Computed values

InGaS2, sheet, two layers, parallel, S over Ga / r2SCAN+D3(BJ) (remark: doubtful) / ionization potential: 5.92 eV
CoTe2, sheet / MS2 / density of states within about 0.2 eV of the Fermi level: 0.425 states/eV per atom
ordered Cd₀.₇₅Zn₀.₂₅Te₀.₂₅S₀.₂₅Se₀.₅ in Pm, superlattice, 1/1 stacking / PBE (remark: doubtful: the cells may differ in a second way, such as a distortion that only some of them made, so their differences needn't come from the stated change) / hole mass (harmonic mean over directions): 0.219 m_e
ordered Hf₀.₅Zr₀.₅Cl₄ in P1̄, superlattice, 2/2 stacking / r2SCAN+D3(BJ) / density: 3.396 g/cm³ / mean distance to the nearest neighbour: 2.380 Å / lattice constant a: 6.300 Å / lattice constant b: 7.335 Å / lattice constant c: 11.93 Å / mean distance from Zr to its 6 nearest neighbours: 2.498 Å
AsSbSe2Te, sheet, two layers, turned 180°, Se over Se / HSE03 (remark: doubtful) / ionization potential: 5.53 eV
TiSiGe₂ in P4̄m2 / LDA / density of states within about 0.4 eV of the Fermi level: 0.681 states/eV per atom
Na2TaNbO6 in Pmm2, 2 + 2 superlattice / PBEsol / mean electron effective mass: 0.46 electron masses
Re₃Ga in I4/mmm / r2SCAN / volume: 14.6 Å³ per atom